DFT results

## Ge(110) surface with all other surface sites capped by H, reaction AsH2* + H* → AsH* + H2(g) (elimination from an adsorbed fragment; the group's H leaves with the other site's H) at two bonded surface atoms (Ge-AsH2 and Ge-H), surface supercell of 1.36 nm²
RPBE//r²SCAN+rVV10 results
remark: not checked against measurements
energy barrier: 1.50 eV
overall barrier height, largest energy difference between any state and a later, higher one, counting desorption: 1.50 eV

## otherwise clean GaAs(001) surface in its c(4×4)α reconstruction, reaction H2(g) + CH3* → H* + CH4(g) (exchange with a surface group; the molecule's H atom bonds to the surface group's C atom, and the rest of the molecule stays on the surface) at a surface Ga atom, H adsorbed on an adjacent As atom, dimer at the centre of its block, A = 1.28 nm²
rev-vdW-DF2//r²SCAN+rVV10 results
remark: not checked against measurements
surface reaction barrier from the adsorbed reactant, E_act: 1.66 eV
ETS relative to separated reactants: 1.61 eV
activation energy of the reverse reaction starting from the adsorbed products: 1.22 eV
overall barrier height, largest energy difference between any state and a later, higher one, counting desorption: 1.66 eV

## H/Si(110) at a coverage of one H on every top-layer Si atom, etch step (*Si)(*SiH)2Si(CH3) + H2O(g) → (*Si)(*SiH)Si(CH3)(OH) + *SiH2 (H2O breaking the Si-Si chain bond), in-plane cell area of 1.25 nm²
HSE06-D3(BJ)//r²SCAN+rVV10 with a ωB97M-V cluster correction results
remark: r2SCAN+rVV10 missed its lab check on barriers
E(TS) − E(adsorbed reactants): 2.75 eV
TS energy relative to isolated reactants: 2.59 eV
reverse barrier: 2.00 eV

## amorphous-phase SiO2, θ(F) = 4.1 nm⁻², etch step (*O)2SiF2 + F(g) → (*O)SiF3 + *O• (F• breaking the Si-O back bond, from the Si side), initial first coordination shell of one Si: F at 1.56, 1.58 Å and O at 1.60, 1.61 Å, in-plane cell area 1.45 nm²
r²SCAN+rVV10 results
remark: this method missed its lab check on barriers; one patch of a glass that a learned potential made; one site of one small amorphous model; semilocal DFT tends to lower or remove radicals' barriers; the surface is metastable, as it has a lower form
forward activation barrier starting from the adsorbed reactant: 0.08 eV
transition state energy with respect to the separated reactants: -0.35 eV
reverse barrier: 0.23 eV